Compound & Space group & Case & Method & Remark & Result \\
\hline
B6C & R-3m & electrons & r2SCAN + spin-orbit coupling & The undoped crystal's own electrons and holes change the coefficient by 10 μV/K or more up to 10²⁰ per cm³ at 300 K, up to 10²⁰ at 600 K and up to 10²¹ at 900 K, and the second set's often at heavier doping and lower temperature too. Those values, of which some even have their sign reversed, hang on the overlap, and on giving electrons and holes the same relaxation time. r2SCAN can close a real gap & Seebeck coefficient at 900 K (doping 1e+18 per cm³) 36 μV/K; Seebeck coefficient at 900 K (doping 1e+19 per cm³) 36 μV/K; Seebeck coefficient at 900 K (doping 1e+20 per cm³) 30 μV/K; Seebeck coefficient at 900 K (doping 1e+21 per cm³) -27 μV/K \\
V₂BaO₆ & P2₁/c, monoclinic & - & r²SCAN & - & highest polar longitudinal frequency 989 cm-1 \\
irarsite (IrAsS) & P2₁3, cubic & electrons & HSE06 + spin-orbit coupling & - & highest power factor over relaxation time (with a coefficient of at least 100 microvolt per K, 300 K) 2.9 ×10¹⁰ W/(m K² s) \\
Co3Ru & P-6m2 & - & r²SCAN & - & mean linear thermal expansion (100 K) 8.7 ppm/K; mean linear thermal expansion (200 K) 12.8 ppm/K; mean linear thermal expansion (300 K) 13.9 ppm/K; mean linear thermal expansion (400 K) 14.3 ppm/K; mean linear thermal expansion (500 K) 14.6 ppm/K; mean linear thermal expansion (700 K) 14.8 ppm/K \\
Li4SrP2 & R-3m & - & r2SCAN + spin-orbit coupling & - & undoped carriers of each sign (900 K) 2.9e+16 per cm³ \\
Ruddlesden-Popper Ni₂K₃F₇ & - & - & r2SCAN+U & - & energy above hull 0.0 meV/atom; density 3.60 g/cm³ \\
ZnSrF₄ & I4₁/a, tetragonal & holes & HSE06 + spin-orbit coupling & The holes are so heavy that they may hop rather than move in bands, which the calculation assumes & Seebeck coefficient at 600 K (doping 1e+18 per cm³) 810 μV/K; Seebeck coefficient at 600 K (doping 1e+19 per cm³) 612 μV/K; Seebeck coefficient at 600 K (doping 1e+20 per cm³) 415 μV/K; Seebeck coefficient at 600 K (doping 1e+21 per cm³) 226 μV/K \\
K2YF5 & Pnma & - & r²SCAN & - & rms displacement at 298 K (K, a) 0.120 Å; rms displacement at 298 K (K, b) 0.122 Å; rms displacement at 298 K (K, c) 0.130 Å; rms displacement at 298 K (Y, a) 0.098 Å; rms displacement at 298 K (Y, b) 0.077 Å; rms displacement at 298 K (Y, c) 0.093 Å \\